DFT results

At the HSE12 level, Bi3SbIn4O12 [Pm, #6] shows an energy relative to the composition-weighted average of BiInO3 and SbInO3 in their Pnma forms of 3.092 meV/atom.